Calculated properties

[HSE06] trigonal ZrHf2C2N (P-3m1): computed energy gap = 0.00 eV
[HSE06+D3] monoclinic TiZr2Se6 (C2/m): computed energy gap = 0.63 eV
[HSE06] tetragonal OsCoSr2O6 (I4/m), (100) surface plane, 8.2 Å thin film: computed energy gap = 0.00 eV
[HSE06] MgSc2Pd4Sn (R-3m), (11-20) surface, 4.6 Å film: computed energy gap = 0.00 eV
[r2SCAN] orthorhombic CoCa2O3 (Immm) (remark: doubtful: the gap is so narrow that the bands may be crossed or inverted): computed energy gap = 0.13 eV
[HSE06] monoclinic ZnCa5O6 (C2/m), (010) surface plane, 14.9 Å thin film: computed energy gap = 3.11 eV
[GW (G0W0 from r2SCAN)] monoclinic dipotassium pentaselenide (K2Se5) (C2/m), (110) surface plane, 12.3 Å thin film: computed energy gap = 2.64 eV
[r2SCAN] monoclinic GaCuOS (P21/c): computed energy gap = 0.43 eV